Calculated properties

LuIrSe3 [Pnma] | DFT-r2SCAN | G: 52 GPa | Young's modulus of elasticity: 133 GPa
γ-MoC [P-6m2] | DFT-r2SCAN | V/N: 10 Å³/atom